First-principles data

* Sn2ZrTiO6 (space group Amm2): PBE mean atomic volume 14.2 Å^3/atom
* KYTi2O6 (space group P4/mmm, #123): PBE mean atomic volume 11.8 Å^3/atom